## amorphous In-Ga-Zn oxide (In:Ga:Zn = 2:1:1), O atom (neighbours Ga at 1.82 Å (which has 4 O), Zn at 1.99 Å (4 O), In at 2.09 Å (5 O); 2.85 Å from the defect) at an O vacancy (charge +2; the missing O was bonded to 2 In and 1 Ga; nearest metals In at 2.2 Å, Ga at 2.9 Å, Zn at 3.2 Å, In at 3.4 Å and Ga at 3.8 Å), 1 eV broadening, energy scale calibrated to ZnO's measured peak
LAK with a full core hole on r2SCAN geometries results
remark: not checked against measurements; a learned potential made the glass
oxygen K-edge photoabsorption cross section at peak 1 of 3: 1.04 Mb
O K-edge absorption cross section at the 2nd of 3 peaks: 0.87 Mb
photoabsorption cross-section σ at the 3rd of 3 O K-edge peaks: 0.43 Mb

## bare θ-TaN(0001), ending in Ta, C atom (in C2H5; bonded to 3 H and C, and to Ta of the surface) of reacted EtSH (split into C2H5 (on Ta), S (on Ta) and H (on Ta)), coverage 1.12 per nm²
r2SCAN on r2SCAN+rVV10 geometries results
remark: the surface is metastable, as it has a lower form; other products may be lower
atoms-in-molecules (AIM) charge on C in the ground state: -0.06 e
final-state Bader charge of C, including the core-hole charge: -1.11 e
increase in the adsorbate's Bader electron population with the core hole (an overestimate of the charge transfer): 0.62

## bare (0001)-oriented ruthenium surface, surface Ru atom (bonded to 9 Ru, and to Br of the adsorbate; level with the adsorbate-free surface's top heavy atom; one of 3 alike) beside intact adsorbed SiBr4, coverage 0.99 per nm²
RPBE ΔSCF on r2SCAN+rVV10 geometries results
remark: its lab check passed, but had no case like this; at best metastable, as a reacted form is lower
Ru 3d5/2 binding energy (referenced to the Fermi level, calibrated to one measured line): 279.70 eV
Ru 3d5/2 CLS relative to the substrate component: -0.29 eV

## GaAs in F4̄3m, substitutional Cd on the Ga site at the Ga-core 90° Shockley partial, Burgers vector 1/6⟨112⟩, line along ⟨110⟩, glide plane (111), core structure: glide set, with the double-period reconstruction, one defect per 16.0 Å of line
DFT (r2SCAN) results
remark: this method missed its lab check in Si; includes the potential of a charged line, which depends on the cell
binding energy to the dislocation (positive = attractive) for a mid-gap Fermi level, charge state +1 at the core and -1 in the bulk: 0.33 eV
E_b to the dislocation (q = -1, E_b > 0 attractive): 0.23 eV

## GaN(0001), with OH on three in four of the top Ga atoms and H2O on the rest, reaction O-H* + Ti(NMe2)4 → O-Ti(NMe2)3* + HNMe2 (first ligand exchange), 1.05 nm² cell
RPBE//r2SCAN+rVV10 results
remark: not checked against measurements; includes a rearrangement after desorption; other bonds change too; the polar slab has an unscreened field
desorption energy E_des (gaseous product): -1.66 eV

## cyclo[CH₂CH₂CH₂CHCH]* on Ir(100)
rev-vdW-DF2 results
remark: this method missed its lab check on binding energies
Gibbs adsorption energy within the harmonic approximation at 200 °C and 10 Pa: -0.55 eV
Gibbs adsorption energy within the harmonic approximation at 300 °C and 10 Pa: -0.27 eV
Gibbs adsorption energy within the harmonic approximation at 400 °C and 10 Pa: 0.00 eV

## antipolar orthorhombic (Pbca) Hf0.75Zr0.25O2 with Sc on 6.25% of the cation sites and compensating vacancies on 1.56% of the O sites, stress-free, one quasi-random Hf23Zr7Sc2O63 cell
HSE06 on r2SCAN+rVV10 geometries results
remark: not checked against measurements
computed energy gap (counting any defect levels): 5.17 eV

## Hf-substituted perovskite SrZrO₃ (6 Hf on Zr sites per 8 formula units), one quasi-random cell, stress-free
DFT (LDA) results
remark: not checked against measurements
energy of formation from the perovskites, 0.25 SrZrO₃ + 0.75 SrHfO₃: 0.6 meV per formula unit

## β-Si₃N₄ in P6₃/m, C–C complex (C(N)–C(N)), in its lowest form at each charge
hybrid DFT (HSE06) results
remark: the pair may not be bound; not checked against measurements
lowest principal value of the force dipole tensor at defect charge q = -2, Fermi level at the top of the valence band (positive when it dilates the crystal): 1.7 eV
middle principal elastic dipole moment at charge -2, Fermi level at VBM (sign convention: positive expands the crystal): 17.4 eV
largest eigenvalue of the defect force-dipole tensor at charge -2, with the Fermi level at the valence band edge (positive when the defect expands the lattice): 18.2 eV

## Ir self-diffusion along the coincidence interface of Ir(111) with O-terminated α-quartz SiO2(0001), matched at 13:4 surface cells, rotated by 13.9°, SiO2 strained by -0.4% and -0.4%
RPBE results
remark: the same calculation in r2SCAN missed its lab check; an idealized interface; metastable, as the host can rebuild around the defect
activation energy for diffusion along [1̄01] (including any defect formation energy): 2.14 eV
activation energy for diffusion along [12̄1] (including any defect formation energy): 2.14 eV
activation energy in the easiest direction minus the bulk value: -1.93 eV

## ordered Hf₀.₅Zr₀.₅O₂ in Pc, Al–W complex (Al(Hf)–W(Hf)), an ordered alloy, in its lowest form at each charge
hybrid DFT (HSE06) results
remark: not checked against measurements
relaxation volume at charge +1, Fermi level at the top of the valence band: -7.4 Å3
V_rel (q = +1, E_F = CBM): -5.7 Å3
strain derivative of the defect formation energy, dE_f/dε, for biaxial tension in the (001) plane, q = +1, E_F at the VBM: 94 meV/%
∂E_form/∂ε for [100] uniaxial loading with free lateral relaxation, tensile strain positive, charge +1, Fermi energy at the VBM: -49 meV/%

## bare β-Mo2N(001), etch step *NH + HCl(g) → Cl (on 2 Mo) + *NH-H (HCl splitting its H-Cl bond; once the site has reacted with 1 HCl), 1.44 nm² cell
transition-state theory on RPBE//r2SCAN+rVV10 results
remark: not checked against measurements; a barrierless path may exist; a higher saddle may lie on the way; a lower path may exist; its electronic state is in doubt; r2SCAN+rVV10's magnetism here may be an artefact; the saddle covers only a later part of the step; the surface is metastable, as it has a lower form
log₁₀ k at 25 °C (k in s⁻¹, from the initial state): -10.7
log₁₀ k at 250 °C (k in s⁻¹, from the initial state): -0.6
log₁₀ k at 600 °C (k in s⁻¹, from the initial state): 4.8

## monoclinic HfO₂, Ir in an interstitial position, charge 0, spin 1/2, about C1 symmetry
hybrid DFT (HSE06) results
remark: this charge is never the stable one
total spin-up minus spin-down population of the Hf atoms: 0.08 electrons
total spin-up minus spin-down population of the Ir atoms: 0.58 electrons
total spin-up minus spin-down population of the O atoms: 0.34 electrons

## free-standing rutile (P42/mnm) TiO₂(110) slab with 6 cation layers, 2×1 cell, bare, doped with 1 Ce for Ti per 38 Å² cell, dopants in the outermost cation layer
PBEsol on r2SCAN+rVV10 geometries results
remark: the same calculation in r2SCAN+rVV10 missed its lab check
Ce segregation energy from the middle of the slab, negative values favourable: -0.644 eV per Ce

## cubic BN, interstitial N, charge 0, D2 but nearly D2d symmetry, local vibrational mode: the highest of 2, mainly a stretch of N-N
RPBE at r2SCAN's lattice results
ω_harm: 1683 cm⁻¹

## hydroxyl-covered monoclinic ZrO₂(1̄11) with a bridging OH density of 4.5 × 10¹⁴ cm⁻², surface Zr atom (bonded to 6 O, and to N of the adsorbate; 1.4 Å below the adsorbate-free surface's top heavy atom) beside intact adsorbed Hf(NMe2)4, coverage 0.75 per nm²
HSE06 ΔSCF on r2SCAN+rVV10 geometries results
remark: its lab check passed, but had no case like this; its calibration, in a metal, may not carry over; a bond of the surface opens; less sure for a transition metal in a compound
Zr 3d5/2 binding energy (referenced to the vacuum level of the adsorbate-free surface, calibrated to one measured line): 186.06 eV

## added Ni atom in a-ZrSiO₄, charge 0, mean over cells' lowest sites
DFT (r2SCAN) results
remark: not checked against measurements; a learned potential made the glass
formation energy in the Ni-rich limit (bulk Ni reference): 1.63 eV
solution energy relative to an isolated Ni atom: -2.96 eV

## bare (010) face of beta-Ga₂O₃, N atom (bonded to O of the surface) of reacted NF3 (split into NO (with O from the slab, with no bond to the surface) and 3 × F (on Ga)), coverage 0.73 per nm²
r2SCAN ΔSCF on r2SCAN+rVV10 geometries results
remark: not checked against measurements; the surface is metastable, as it has a lower form; other products may be lower; functionals disagree widely
N 1s BE shift, initial-state part (reference: N bonded to 3 F in gas-phase NF₃): -0.95 eV

## AlN(10-10), with one OH on each top Al and one H on each top N, recoil ejection of Al(OH) from the surface, kick along the outward normal to the group Al(OH) as a whole, which has 3 Al-N bonds to the surface and whose Al lies 2.16 Å below the highest atom, 0.93 nm² cell at 0 K
RPBE on r2SCAN geometries results
remark: not checked against measurements
ΔE for removal of neutral Al(OH) to infinity (all atoms frozen): 8.31 eV

## amorphous hydrogenated carbon (a-C:H) containing 36 at.% hydrogen (C₉₆H₅₄ model), reaction C-C + HBr → C-Br + H-C of one molecule with one C-C bond, at one 1.58 Å bond picked for a low transition state, with the attacked C bonded to 1 H and 2 C, and the leaving C to 4 C at angles of 91°, 113° and 133° to the bond
transition-state theory on r2SCAN+rVV10 results
remark: not checked against measurements; the glass is a bond-switching model; the highest of 2 saddles; no tunnelling or back reaction
lg A at 25 °C (prefactor A in s⁻¹, incl. ZPVE contribution): 13.4
log₁₀ of the elementary-step rate constant in s⁻¹ once the molecule has reached the bond, at 400 °C: 7.1
log₁₀ k_eff (effective rate per bond in s⁻¹, equilibrium with 1 bar gas, 400 °C): 4.0
lg A at 400 °C (prefactor A in s⁻¹, incl. ZPVE contribution): 12.7
log₁₀ of the elementary-step rate constant in s⁻¹ once the molecule has reached the bond, at 900 °C: 9.3
log₁₀ k_eff (effective rate per bond in s⁻¹, equilibrium with 1 bar gas, 900 °C): 4.9

## aqueous conversion of [Cd(C10H12N2O8)(H2O)]²⁻ (distorted pentagonal bipyramidal, singlet, ligand bound by 2 amine N and 4 carboxyl O) to [Cd(C10H12N2O8)]²⁻ (octahedral, singlet, ligand bound by 2 amine N and 4 carboxyl O), balanced by liquid water; ligand, in any protonation state: ethylenediaminetetraacetate
ωB97M-V/SMD//B3LYP-D4 with no outer waters results
remark: not checked against measurements
standard Gibbs energy change at 25 °C: 2.9 kJ/mol

## the reaction Hf(MeCp)2N* → Hf(MeCp)2* + N* on Hf/N-terminated HfN(100)
optB88-vdW//rev-vdW-DF2 results
remark: the same calculation in rev-vdW-DF2 missed its lab check; an adsorbate's ring lies on the surface, and has nearly left its metal; the barrier may be far too high, as the path may not begin at the reactant's lowest pose
activation energy (E_a) relative to the adsorbed reactant state: 2.70 eV

## monolayer of NbOBr₂ isostructural with NbOI₂, at -1% biaxial strain, relaxed from a polar start
r2SCAN+rVV10 results
remark: this method missed its lab check
metal polar displacement along the M–O chain axis: 0.067 Å

## OSG network (SiCOH) of composition Si₂₂C₂₂O₃₃H₆₆ with as many CH3 groups as silicon atoms, reaction Si-CH3 + CH3OH → Si-OCH3 + CH4 of one molecule with one Si-CH3 bond, at one 1.85 Å bond picked for a low transition state, with the attacked Si bonded to 2 O and 2 C, and the leaving C to 3 H and 1 Si at angles of 111°, 111° and 112° to the bond
r2SCAN on r2SCAN+rVV10 geometries results
remark: not checked against measurements; the glass is a bond-switching model
energy of the molecular precursor state relative to the gas-phase molecule plus the empty glass: -0.06 eV

## hydroxylated (101) face of α-cristobalite SiO₂ with 4.9 OH nm⁻² present as single silanols, band of the Si-O stretch of OH bonded to Si (mixed with the bend of OH bonded to Si; motion of the slab's own bonds; 10 modes per cell) at the reacting site before the step O-H* + MoOCl4 → O-MoOCl3* + HCl, 1.6 nm² cell
DFT-PBEsol results
remark: not checked against measurements; rough, from few k-points
infrared intensity per cell, sum of the two in-plane polarizations: 1200 km/mol

## In-Ga-Zn oxide (amorphous, 1:3:6 metal atomic ratio), O atom (bonded to 2 Ga and 2 Zn; 3.36 Å from the defect) at an O vacancy (charge +2; the missing O was bonded to 1 Ga and 3 Zn; nearest metals Zn at 2.0 Å, Zn at 2.0 Å, Ga at 2.2 Å, Zn at 2.8 Å and Ga at 3.0 Å)
LAK on r2SCAN geometries results
remark: such values missed their lab check; a learned potential made the glass; includes a lasting rearrangement of the glass
C_Q(¹⁷O): -2.63 MHz

## glassy InGaZnO₄, O atom (bonded to 1 In and 2 Ga; 2.58 Å from the defect) at interstitial H (charge +1; as a hydroxyl; nearest metals Zn at 2.6 Å, In at 2.6 Å, Ga at 2.6 Å, In at 2.7 Å and Zn at 2.8 Å)
DFT (r2SCAN) results
remark: such values missed their lab check; a learned potential made the glass; includes a lasting rearrangement of the glass
C_Q(¹⁷O): 5.20 MHz
η (EFG): 0.26

## aqueous conversion of [Ru(C2H4NO2)(OH)3(H2O)] (octahedral, triplet, ligand bound by 1 amine N and 1 carboxyl O) to [Ru(C2H4NO2)(OH)3(H2O)2] (octahedral, singlet, ligand bound by 1 amine N), balanced by liquid water; ligand, in any protonation state: glycinate
r2SCAN-D4/SMD//B3LYP-D4 with no outer waters results
remark: not checked against measurements
standard Gibbs energy change at 25 °C: 55.6 kJ/mol

## reaction 59/6 NiAl(s) + Ni(dmap)2(g) → 13/6 Ni5Al3(s) + 2/3 Al2O3(s) + 2 AlN(s) + 4 C(s) + 6 CH4(g), dmap: 1-dimethylamino-2-propoxide
rev-vdW-DF2 results
remark: this method missed its lab check, putting depositions too far uphill
E_elec(products) − E_elec(reactants): -13.18 eV
ΔG_rxn (200 °C, each gas at 1 bar): -16.65 eV
ΔG_rxn (300 °C, each gas at 1 bar): -17.25 eV
ΔG_rxn (400 °C, each gas at 1 bar): -17.84 eV

## Mg3CdTe4 in P-43m, B on Te's site, an ordered alloy
DD-RSH-CAM results
zero-phonon line energy E_ZPL for capture of a hole by the defect with charge -1: 1.74 eV
reorganization energy for hole capture by the q = -1 defect: 0.50 eV
mean phonon energy E_ph for capture of a hole by the -1 charge state: 27 meV
S (Huang–Rhys, lower bound) for h⁺ capture at q = -1: 18.2
classical barrier for nonradiative hole capture in charge state -1: 0.77 eV
emission peak energy for radiative hole capture in charge state -1: 1.24 eV

## amorphous In-Ga oxide (In:Ga = 1:2), O atom (bonded to 2 In and 1 Ga; to 3 In and 1 Ga without the defect; 3.82 Å from the defect) at interstitial H (charge -1; as H on metal; nearest metals Ga at 1.8 Å, In at 2.0 Å, In at 2.7 Å, Ga at 3.2 Å and In at 3.4 Å)
DFT (r2SCAN) results
remark: not checked against measurements; a learned potential made the glass; usually not the lowest form at this charge; without the cell's charged background, about 0.2 eV higher per unit of positive charge; with the core hole its sign may differ
initial-state O 1s binding energy relative to the average for oxygen in the defect-free film: -0.42 eV
O 1s BE shift (initial state only, same atom, defective minus pristine): -0.11 eV

## amorphous oxide of Ga and Zn in the atomic ratio 5:1, Ga atom (bonded to 4 O; 3.81 Å from the defect) at an O vacancy with one H 2.0 Å away (charge -1; as H on metal; the missing O was bonded to 3 Ga; the metals nearest to the vacant site are Ga at 1.2 Å, Ga at 1.5 Å, Ga at 2.9 Å, Ga at 3.3 Å and Ga at 3.5 Å)
DFT (r2SCAN) results
remark: such values missed their lab check; a learned potential made the glass; metals trap two of the electrons; includes a lasting rearrangement of the glass
⁷¹Ga NMR quadrupolar coupling parameter C_Q: 12.2 MHz
η (EFG): 0.53